DFT results

* HfZrTi2O8 in Pm, P substituting for O (site 7 of 8), 1 in 16: SCAN total spin moment per cell 1 μ_B, max. atomic spin moment m_s 0.357 μ_B
* Li2MnN2 in P-3m1, neutral Mn vacancy, supercell size: 45 atoms: r2SCAN+rVV10 total spin moment per cell 20 μ_B, max. atomic spin moment m_s 2.957 μ_B
* MgZnO2 in P3m1, neutral Mg vacancy, under -4.5% of biaxial strain in the (0001) plane, 36-atom cell: PBE+D3 (remark: doubtful: the moment doesn't fit the electron count, so bands are partly filled on this k-mesh) total spin moment per cell 1.77 μ_B, max. atomic spin moment m_s 0.301 μ_B
* W3MoS2Se6 in P3m1, I substituting for S (next to 3 Mo), 1 in 6: DFT (PBE) (remark: doubtful) total spin moment per cell 0.313 μ_B, max. atomic spin moment m_s 0.071 μ_B
* ZnCd3O4 in P-43m, neutral Cd vacancy, supercell size: 32 atoms: PBE+D3(BJ) total spin moment per cell 2 μ_B, max. atomic spin moment m_s 0.314 μ_B
* GaAl2PAs2 in P3m1, neutral As vacancy (next to 4 Al), supercell size: 24 atoms: AM05 (remark: doubtful: the moment doesn't fit the electron count, so bands are partly filled on this k-mesh) total spin moment per cell 0.704 μ_B, max. atomic spin moment m_s 0.036 μ_B
* cubic BAs in F-43m, neutral As interstitial, 32-atom cell: DFT (r2SCAN) total spin moment per cell 1 μ_B, max. atomic spin moment m_s 0.303 μ_B
* lanthanum gallium oxide in Imma, La-site Ti, substitution level 1/6: r2SCAN+D3(BJ) total spin moment per cell 1 μ_B, max. atomic spin moment m_s 0.709 μ_B